Calculated properties

Pb2Rh2U (I4/mmm, #139) was studied in hybrid DFT (HSE06), where its ΔEf equals -0.32 eV per atom. Within AM05, NbTa2TiO8 (C222, #21) (remark: doubtful: it includes the strain energy of another functional's geometry) is found to have a ΔEf of -2.80 eV per atom. Hf3Ta2Se9Te (P3m1) was studied in rVV10, where its ΔEf equals -0.99 eV per atom. Hg3Zn4Se3Te4 (R3m, #160) was studied in SevenNet-0 (machine-learned potential), where its ΔEf equals -0.39 eV per atom.